Calculated properties

crystal, symmetry, system, method, remark, calculated band gap [eV]
Ge13C, I-4m2, +2% biaxial strain in the (001) plane, HISS, doubtful, 0.38